Calculated properties

crystal  space group  case  theory  density of states within about 0.2 eV of the Fermi energy [states/eV per atom]
LaCd$_{2}$SnGe  I4mm  on the lattice of LaAg2SnGe  HISS  0.321